First-principles data

MACE-MPA-0 (machine-learned potential) run on LuInSi₂O₇ (space group C2) finished: lowest zone-center optical phonon frequency (negative if imaginary) = 99.04 cm-1
GGA-PBE run on W6Ir5Pt (space group Pmm2), at 2.5 GPa finished: D(E) averaged from about 0.4 eV below to about 0.4 eV above EF = 0.571 states/eV per atom
GGA-PBEsol run on PtFe₃ (space group P4/mmm), on the lattice of MnFe3 finished: avg. NN distance rNN = 2.364 Å, ⟨d⟩ from the Pt site to its 8 NNs = 2.507 Å
PET-OMAD-S (machine-learned potential) run on tungsten triselenide (space group Cmcm) (remark: without LO-TO splitting) finished: highest optical phonon frequency at Γ = 281 cm-1
PET-MAD-S 1.6 (machine-learned potential) run on NbMoN₂ (space group P3̄m1), +3% biaxial strain in the (0001) plane finished: E(ε) − E(0) = 32.33 meV atom⁻¹, mean in-plane stress σ∥ (positive = tensile) = 15.83 GPa
GGA-PBE run on HfZrNbN3 (space group P3m1), +1.5% biaxial strain in the (0001) plane finished: mean atomic volume = 11.8 Å³ per atom
GGA-PBEsol run on CdZnAsI (space group R3m), -1% biaxial strain in the (0001) plane finished: mean atomic volume = 29.9 Å³ per atom
GGA-PBEsol run on LaMnPb2 (space group I4/mmm) (remark: not the ground state) finished: D(E) averaged from about 0.2 eV below to about 0.2 eV above EF = 0.781 states/eV per atom, spin polarization P close to the Fermi level = -18.76 %, maximum site-projected spin moment = 3.834 Bohr magnetons
TPSS run on scandium orthoaluminate (space group C2/c), at 4 GPa finished: calculated lowest direct band-gap energy E_dir = 4.160 eV
PBE+D3(BJ) run on In₄TeSeS₂ (space group P3m1) (remark: doubtful) finished: crystal density = 5.239 g/cc, c-axis lattice parameter = 16.52 Å
GGA-PBE run on BaAl2ZrS6 (space group I-42m) finished: CBM effective mass = 0.65 m_0
r2SCAN meta-GGA run on strontium hafnium oxide (space group Pm3̄m), at 20 GPa (remark: doubtful) finished: calculated band gap = 4.51 eV [observed: SrHfO3 (cubic perovskite, Pm-3m) at ambient pressure: band gap 6.1 eV]